DFT results

Task: estimate the r2SCAN+U result for RbBaCrF6 (Imma).
Answer: computed smallest direct gap 2.92 eV

Q: What does HSE06 give for AgAlO2 (P63/mmc)?
A: The computed smallest direct gap is 4.09 eV and the computed E_g (with SOC) is 2.83 eV.
Experimentally, AgAlO2 (β, cristobalite type) has a band gap of 2.83 eV.